{"compound": "Ti₃Nb₃Al₂C₄", "space_group": "P3m1", "system": "N(C) (site 2 of 4), doped with 25% nitrogen", "method": "PBEsol", "unit-cell parameter a [Å]": 3.040, "length of lattice vector c [Å]": 18.83, "average distance from the dopant site to its 6 nearest neighbors [Å]": 2.168, "ΔV_atom/V_atom [%]": -1.404}
{"compound": "ordered ZnS₀.₅Se₀.₅", "space_group": "Cm", "system": "(010) face, slab thickness = 3.9 Å", "method": "PBE0@PBE", "VBM depth below vacuum [eV]": 7.29}
{"compound": "Si₇C", "space_group": "P4̄3m", "system": "N(C), substitution level 1/4", "method": "PBE", "density of states N(E) averaged over approximately E_F ± 0.4 eV [states/eV per atom]": 0.124}
{"compound": "B2 CoFe", "space_group": "Pm3̄m", "method": "PBE", "unit-cell parameter a [Å]": 2.841, "density ρ [g/cc]": 8.308, "mean nearest-neighbour distance [Å]": 2.461, "minimum nearest-neighbour distance [Å]": 2.461, "experiment": "a = 2.856 Å (wairauite), density 8.2 g/cm³ (wairauite)"}
{"compound": "Ag₂MgGeTeS₃", "space_group": "Cc", "method": "PET-MAD-S 1.6+D3(BJ) (machine-learned potential)", "arithmetic mean of the Voigt and Reuss shear moduli [GPa]": 16.09, "Young's modulus (Voigt–Reuss–Hill average) [GPa]": 43.38, "ω_max(Γ) of the simulation cell [cm-1]": 390.0, "mixing enthalpy with respect to Ama2 Ag₂MgGeS₄ and Ama2 Ag₂MgGeTe₄ [meV per atom]": 15.30}
{"compound": "HfTiSbP", "space_group": "P63mc", "system": "As substituting for P, 1 in 8", "method": "PBEsol", "density of states N(E) averaged over approximately E_F ± 0.4 eV [states/eV per atom]": 0.376}
{"compound": "ordered In₀.₅Ga₀.₅Se", "space_group": "R3m", "system": "atomically thin sheet, 2L", "method": "LDA", "remark": "doubtful", "VBM depth below vacuum [eV]": 5.90}
{"compound": "Ga₃AsPN", "space_group": "P2₁", "method": "PBEsol", "mean nearest-neighbour (NN) distance of phosphorus for a coordination number of 4 [Å]": 2.355, "mean nearest-neighbour (NN) distance of arsenic for a coordination number of 4 [Å]": 2.438}
{"compound": "ordered Mg₀.₅Cd₀.₅Se", "space_group": "I4̄2d", "system": "(110) face, slab thickness = 8.5 Å", "method": "PBE", "VBM depth below vacuum [eV]": 6.07}
{"compound": "ordered SnS₁.₅Se₀.₅", "space_group": "Pmn2₁", "system": "atomically thin sheet, layer number N = 1", "method": "r2SCAN+D3(BJ)", "remark": "doubtful", "VBM depth below vacuum [eV]": 6.54}
{"compound": "ordered Hf₀.₂₅Ti₀.₇₅N", "space_group": "Pmmm", "method": "PW91", "density of states N(E) averaged over approximately E_F ± 0.4 eV [states/eV per atom]": 0.386}
{"compound": "HfZrCN", "space_group": "R3m", "method": "PBEsol", "unit-cell parameter a [Å]": 3.242, "length of lattice vector c [Å]": 15.89}